- Mo2Ru3Ni intermetallic (#187), substitutional W impurity at the Mo site, 25% W substitution: r2SCAN meta-GGA (remark: doubtful) total spin moment per cell 1.668 Bohr magnetons, largest on-site spin moment 0.642 Bohr magnetons
- EuI2 (Pbca), neutral Eu vacancy, 24-atom cell: DFT (PBEsol) total spin moment per cell 47 Bohr magnetons, largest on-site spin moment 6.782 Bohr magnetons
- zirconium palladium silicide ZrPdSi (#62), substitutional Zn impurity at the Pd site, substituted fraction x = 1/8: HSE06 hybrid DFT substitution energy 1.81 eV
- ScIn6GaN8 (Pm), neutral N interstitial, 32-atom cell: r²SCAN+D3(BJ) theoretical occupied-unoccupied gap 0.093 eV
- zirconium iridium phosphide ZrIrP (#157), substitutional Ni impurity at the Ir site, substituted fraction x = 1/9: r2SCAN meta-GGA unit-cell parameter a 6.403 Å, c-axis length 3.893 Å, mean dopant-site bond length (CN = 12) 2.760 Å, ΔV_atom/V_atom -0.831 %
- AsGaIn3PSb2 (#38): r2SCAN meta-GGA density 5.372 g/cm^3, average distance from each atom to its closest neighbor 2.610 Å, unit-cell parameter a 4.349 Å, unit-cell parameter b 8.766 Å, c-axis length 12.38 Å, mean As–neighbor distance (4 nearest neighbors) 2.635 Å
- NiCu3 intermetallic (#187): r2SCAN meta-GGA total magnetic moment per atom 0.08 μ_B/atom
- In4SSe3, substitutional Ga impurity at the In site (site 1 of 4) in a sheet, 6.25% Ga substitution: r2SCAN meta-GGA VBM depth below vacuum 6.29 eV
- ScZr2Zn3 intermetallic (#123), neutral Zn vacancy (next to 4 Sc and 4 Zr), calculated in a cell of 24 atoms: HSE06 hybrid DFT near-Fermi-level density of states (DOS, window half-width ≈ 0.4 eV) 0.591 states/eV per atom
- gallium aluminum nitride Ga4Al3N7 (#8): GW (G0W0@r²SCAN) theoretical largest gap near EF 4.274 eV, theoretical occupied-unoccupied gap 4.274 eV
- tin nickel sulfide SnNi2S3 (#164): DFT (PBEsol) (remark: doubtful) largest on-site spin moment 0.214 Bohr magnetons
- MnFe2Ni intermetallic (#156), (11-20) face, d_slab = 7.3 Å: MACE-MPA-0 (machine-learned potential) surface energy σ 2.47 J m-2
- Mg2Cd3S3Te2 (R3m), (11-20) surface, 8.5 Å film: HSE06 hybrid DFT theoretical smallest valence-to-conduction band gap at the same k-point 2.418 eV
- Gd2Nb2O7P (#1), dopants on nearby sites: r2SCAN meta-GGA total spin moment per cell 28 Bohr magnetons, largest on-site spin moment 6.753 Bohr magnetons
- PbFCl-type ClGdO(100) slab, d_slab = 9.7 Å: DFT (PBEsol) surface energy σ 0.82 J m-2
- Ta5Mo2 intermetallic (#12), (001) face, d_slab = 7.2 Å: r²SCAN+SOC (remark: doubtful: it includes the strain energy of another functional's geometry) surface energy σ 3.22 J m-2
- Y2ZrIr3 intermetallic (#194), (10-10) face, d_slab = 14.6 Å: PET-OMat-S (machine-learned potential) surface energy σ 1.56 J m-2
- Ca4Ga2GeIr4Si (#107): r2SCAN meta-GGA heat of formation -0.76 eV per atom
- half-Heusler RhSbTi(110) slab, d_slab = 8.6 Å: DFT (PBEsol) CBM depth below vacuum 4.14 eV
- strontium calcium silicide SrCaSi (#157), neutral interstitial N, calculated in a cell of 27 atoms: GAM theoretical occupied-unoccupied gap 0.000 eV
- BeN2OSr3(110) slab (#123), d_slab = 7.9 Å: HSE06 hybrid DFT average distance from each atom to its closest neighbor 2.067 Å, geometric slab thickness excluding atomic radii 5.510 Å, minimum distance between any two atoms 1.535 Å
- NiCu2Al4 intermetallic (#139), neutral Ni antisite on the Al site, pure-element reservoirs, 28-atom supercell: DFT (PBEsol) defect formation energy 0.25 eV
- Hf3Ti3GeSi2 (P31m), Ta substituting for Hf, 1 in 9: r2SCAN meta-GGA substitution energy 0.35 eV
- Zr4MnRh3 intermetallic (#123), (110) face, d_slab = 9.1 Å: DFT (PBEsol) work function φ 4.07 eV
- lithium tantalum niobium oxide Li4Ta7Nb5O32 (#1): r2SCAN meta-GGA heat of formation -2.97 eV per atom
- MoRu6 (C2/m): MS1 (remark: doubtful: it includes the strain energy of another functional's geometry) heat of formation 0.09 eV per atom
- La2Pd2Ge (P4/mbm), (101) surface, 10.6 Å film: HSE06 hybrid DFT (remark: doubtful: it includes the strain energy of another functional's geometry) surface energy σ 0.92 J m-2
- AcAt3 (P63/m), (0001) surface, 12.3 Å film: HSE06 hybrid DFT average distance from each atom to its closest neighbor 3.441 Å, geometric slab thickness excluding atomic radii 10.58 Å, minimum distance between any two atoms 3.379 Å
- Pt2SSe3, 2D form: HSE06 hybrid DFT (remark: doubtful) CBM depth below vacuum 4.39 eV
- TiNi3Al4 intermetallic (#139): r²SCAN+rVV10 total magnetic moment per atom 0.19 μ_B/atom
- K2Ca2PAs (P4mm), S substituting for As, 1 in 4: r2SCAN meta-GGA theoretical largest gap near EF 1.749 eV, theoretical occupied-unoccupied gap 0.000 eV
- AgGaP2Se6 (P-31c), sheet, 1 layer: HSE06+D3 theoretical energy band gap 1.94 eV [lab value: bulk AgGaP2Se6 (β, trigonal): band gap 1.91 eV]